{"compound": "aluminum nitride (AlN)", "system": "Mo at the Al position (Mo(Al)), charge +1, spin 1, about C3v symmetry, nucleus: N with 4 Al at 1.87 to 1.90 Å, 4.27 Å from the atom with the most spin, mean of 6 alike", "method": "DD-PBE0 on HSE06 geometries", "a_iso(¹⁴N) [MHz]": 0.38, "¹⁴N anisotropic hyperfine constant b (A∥ = a + 2b) [MHz]": 0.10, "¹⁴N nuclear quadrupole coupling constant [MHz]": -0.07, "∫(ρ↑ − ρ↓) dV over the atom's Voronoi cell [electrons]": 0.002}